DFT results

r²SCAN gives Ga3Pd2Sr (#191) a lightness in the CIE L*a*b* color space of 79, a CIELAB a* (+ red, − green) of 7, a CIELAB b* (+ yellow, − blue) of 10 and a CIELAB chroma C* of 12.

r²SCAN+rVV10 predicts that C4H8N2O6U (#15) has an energy separation ΔE to the next valence band of 0.03 eV.

r²SCAN predicts that AlCoPu (#38) has a ρλ figure of merit along the worst transport axis of 59.2 ×10⁻¹⁶ Ω m².

r²SCAN+U+rVV10 gives NiCdRbCl6 (#5) a m_e* of 6.30 m0.

r²SCAN predicts that TlLa3 (#221) has a magnitude of the La spin magnetic moment with spin-orbit coupling of 0.22 μ_B and a total spin mag. moment incl. SO coupling of 0.99 μB per formula unit.

r²SCAN+rVV10 predicts that PdFr2Cl5 (#123) has an in-plane (ab) electron effective mass of 25 m0 and an electron effective mass along c of 0.053 m0.

r²SCAN gives Al6GaAg2 (#71) a lightness in the CIE L*a*b* color space of 92, a CIELAB a* (+ red, − green) of 0.00, a CIELAB b* (+ yellow, − blue) of -1 and a CIELAB chroma C* of 1.

r²SCAN+U predicts that Mo2UO8 (#50) has an average Bader charge of U of 2.93 e, an average Bader charge of Mo of 2.78 e and an average Bader charge of O of -1.06 e.